DFT results

the aqueous cleavage of the Si-Si bond of Si(SiH3)(CH3)(OH)-SiH3 (a cluster model of silicon with carbon) by OH⁻, 3 further explicit waters, etchant at 1 mol/L, an alternative to the lowest path found, direct path with no adduct / PBE0-D3(BJ)/SMD//B3LYP-D4 (remark: this method missed its lab check) / Gibbs energy of activation at 25 °C taken as the largest increase from the reactants or any preceding minimum: 70.5 kJ/mol
HF₂⁻ attack on Si(OSiH₃)₂(SiH₃)–H (molecular model of native silicon oxide) in water with rupture of the Si–H bond, 3 further explicit waters, etchant at 1 mol/L, an alternative to the lowest path found, associative path / LC-ωPBE-D3(BJ)/SMD//B3LYP-D4 (remark: this method missed its lab check; rough, as a constrained structure stands in for a saddle) / Gibbs energy of activation at 25 °C taken as the largest increase from the reactants or any preceding minimum: 100.2 kJ/mol
the aqueous cleavage of the Si-C bond of Si(OH)F2-CH2SiH3 (a cluster model of SiC or SiCO) by water, 3 further explicit waters, in pure water, associative path / r2SCAN-D4/SMD//B3LYP-D4 (remark: this method missed its lab check) / Gibbs energy of activation at 25 °C taken as the largest increase from the reactants or any preceding minimum: 143.6 kJ/mol / log10 of the reaction rate per bond in 1/s from the Eyring equation for pure water at 25 °C: -12.4
neutral aqueous hydrolysis of the Si–O linkage in a Si(NH₂)₃-OSiH₃ cluster representing silicon oxynitride, 3 further explicit waters, in pure water, associative path / DLPNO-CCSD(T)/CBS//B3LYP-D4 plus ωB97M-V/SMD solvation (remark: this method missed its lab check; probably overstates the barrier, as another protonated group would leave first) / ΔG‡ at 25 °C (maximum rise in G from the reactants or any prior on- or off-path minimum): 81.8 kJ/mol / log10 of the reaction rate per bond in 1/s from the Eyring equation for pure water at 25 °C: -1.5